{"formula": "AlIn2GaAs4", "sg": "P-42m", "xc": "GGA-PBE", "E_mix (ref. Al3GaAs4 and In3GaAs4, both P-43m) [meV per atom]": 10.01}